DFT results

PBEsol gives ordered W0.5Mo0.5 in Imma (relaxed from C2/m) a volume of 15.5 Å³ per atom.
PBEsol gives Li2ClI in R-3m a volume of 21.7 Å³ per atom.